DFT results

HSE06 hybrid DFT run on CsKNaI3 (space group C2/m) (remark: doubtful: it includes the strain energy of another functional's geometry) finished: enthalpy of mixing ΔH_mix from the P-3m1 end members CsK2I3 and CsNa2I3 = 10.03 meV per atom
DFT-LDA run on AsBa2GaP (space group Pmmn) finished: mean density of states in a window of roughly ±0.4 eV centred on EF = 0.311 states/eV per atom